According to ωB97X-D3(BJ), gaseous PdF(acac)⁻ (doublet, anion of: (acetylacetonato)fluoropalladium) has a Pd Hirshfeld charge of 0.37 e, a F Hirshfeld charge of -0.63 e, a Hirshfeld fragment charge q(acac) of -0.74 e, a Hirshfeld spin population on the Pd atom of 0.87, a Hirshfeld spin population on the F atom of 0.04 and a Hirshfeld spin (nα − nβ) on the acetylacetonato ligand of 0.09.